Simulation summary

Pt2IrRuLa8 (space group P2/m) was studied in hybrid DFT (HSE06), where its D(E) averaged from about 0.4 eV below to about 0.4 eV above E_F equals 0.762 states/eV per atom.
Ti5Ge3 (space group P63/mcm) was studied in DFT (LDA), where its D(E) averaged from about 0.4 eV below to about 0.4 eV above E_F equals 0.766 states/eV per atom.
Within hybrid DFT (HSE06), Mg substituting for Al (3-fold site) in BaSr4InAl5 (space group P-6m2) (1 in 20) is found to have a D(E) averaged from about 0.4 eV below to about 0.4 eV above E_F of 0.489 states/eV per atom.
Within DFT (PBEsol), a neutral Pt-site vacancy (V_Pt) (site 4 of 5) in Pd3Pt12Ru (space group P4/mmm) (32-atom cell) is found to have a D(E) averaged from about 0.4 eV below to about 0.4 eV above E_F of 1.445 states/eV per atom.
A neutral Y vacancy in YCu6O8 (space group Fm-3m) (60-atom cell) was studied in DFT (LDA), where its D(E) averaged from about 0.4 eV below to about 0.4 eV above E_F equals 0.509 states/eV per atom.
Within vdW-DF3-opt1, SnIn5Sr3Ba2 (space group P-6m2) is found to have a D(E) averaged from about 0.4 eV below to about 0.4 eV above E_F of 0.461 states/eV per atom.
A neutral Si-site vacancy (V_Si) in Au6Si (space group P4/mmm) (28-atom cell) was studied in AM05, where its D(E) averaged from about 0.4 eV below to about 0.4 eV above E_F equals 0.296 states/eV per atom.
A neutral W-site vacancy (V_W) in WTi2Si2 (space group P4/mbm) (30-atom cell) was studied in r²SCAN+SOC, where its D(E) averaged from about 0.4 eV below to about 0.4 eV above E_F equals 0.458 states/eV per atom.
A neutral H interstitial in SrY3Zn4 (space group P4/mmm) (32-atom cell) was studied in HSE12s, where its D(E) averaged from about 0.4 eV below to about 0.4 eV above E_F equals 0.600 states/eV per atom.
Within N12, neutral interstitial Ni (Ni_i) in Ga3NiPt4Sr2 (space group P-4m2) (30-atom cell) is found to have a D(E) averaged from about 0.4 eV below to about 0.4 eV above E_F of 0.548 states/eV per atom.
Si3C (space group Cmcm) was studied in LAK, where its D(E) averaged from about 0.4 eV below to about 0.4 eV above E_F equals 0.057 states/eV per atom.
Within DFT (PBEsol), Co replacing Ni (Co_Ni) (site 1 of 4) in Ni4Ti4Ge3Si5 (space group Pm) (1 in 8) is found to have a D(E) averaged from about 0.4 eV below to about 0.4 eV above E_F of 0.671 states/eV per atom.
A neutral In vacancy in Mg6In2N (space group Fm-3m) (72-atom cell) was studied in r²SCAN+D3(BJ)-ATM, where its D(E) averaged from about 0.4 eV below to about 0.4 eV above E_F equals 0.362 states/eV per atom.
GaPdLaN (space group P4/nmm) was studied in rev-vdW-DF2, where its D(E) averaged from about 0.4 eV below to about 0.4 eV above E_F equals 0.343 states/eV per atom.
Neutral interstitial O (O_i) in PtIr8 (space group I4/mmm) (27-atom cell) was studied in hybrid DFT (HSE06), where its D(E) averaged from about 0.4 eV below to about 0.4 eV above E_F equals 0.733 states/eV per atom.
In replacing Al (In_Al) in SnAlV6 (space group Pm-3) (1 in 4) was studied in WC, where its D(E) averaged from about 0.4 eV below to about 0.4 eV above E_F equals 1.375 states/eV per atom.